PET-OMat-S (machine-learned potential) gives Ti₄AuC₂As in #187 (+1.5% uniaxial strain along [11-20]) a volume of 13.8 A^3/atom.
DFT (r2SCAN) gives ordered Zn₀.₅Hg₀.₅Se in #115 a volume of 26.0 A^3/atom.
BEEF-vdW predicts that LiSc₂BiO₆ in #146 has a volume of 12.4 A^3/atom.
r2SCAN+rVV10 predicts that MnGeO2 in Cmc21 has a volume of 13.3 A^3/atom.
hybrid DFT (HSE06) predicts that AgCuZn4 in C2/m (-1.5% biaxial strain in the (100) plane) (remark: doubtful: it relaxed to a cell whose proportions differ from the given one's by over 8%) has a volume of 14.4 A^3/atom.
vdW-DF3-opt2 predicts that Xe in #194 has a volume of 57.1 A^3/atom.
GFN1-xTB (tight binding) gives MgPb₃Se₂Te₂ in #160 (-2% biaxial strain in the (10-10) plane) a volume of 25.8 A^3/atom.
hybrid DFT (HSE06) predicts that Ti₂FePd₉ in #123 has a volume of 14.6 A^3/atom.
DFT (r2SCAN) gives TaNi₃AlGa in #47 a volume of 12.5 A^3/atom.
rev-vdW-DF2 gives V₂CrMn in #225 a volume of 11.8 A^3/atom.
hybrid DFT (HSE06) gives CaBi2O6 in P-31m a volume of 14.8 A^3/atom.
DFT (r2SCAN) predicts that Ta5Cr2 in R-3m (+0.75% biaxial strain in the (0001) plane) has a volume of 16.3 A^3/atom.
PET-OMat-S (machine-learned potential) predicts that NpAlGa in #191 has a volume of 19.0 A^3/atom.
DFT-PBEsol gives Al3VO7 in R3m a volume of 11.0 A^3/atom.
DFT (r2SCAN) predicts that Zr₃Ti₂Si₃ in #63 has a volume of 17.9 A^3/atom.
DFT-PBEsol gives SrPt₂SbGe in #129 a volume of 21.1 A^3/atom.
DFT-PBEsol predicts that Ti₂ZnGa₃ in #65 (-1.5% uniaxial strain along [100]) has a volume of 14.8 A^3/atom.
DFT-PBEsol gives Ge₃Sn₄ in #164 a volume of 24.3 A^3/atom.
DFT-PBEsol gives TiBi2FeO6 in R-3 (+1.5% biaxial strain in the (0001) plane) a volume of 12.3 A^3/atom.
MACE-MPA-0 (machine-learned potential) predicts that WInO₄ in #65 (+1% uniaxial strain along [010]) (remark: doubtful: it relaxed to a cell whose proportions differ from the given one's by over 8%) has a volume of 12.8 A^3/atom.
MS-B86bl gives ZrSiS₄ in #141 (at 4 GPa) a volume of 20.6 A^3/atom.
DFT-PBEsol gives SrPtGe3 in I4mm a volume of 20.3 A^3/atom.
vdW-DF-cx gives Ti₃AlC₂ MAX phase a volume of 12.6 A^3/atom.
DFT (r2SCAN) predicts that ordered Cs₀.₅K₀.₅TlPb in #99 has a volume of 40.0 A^3/atom.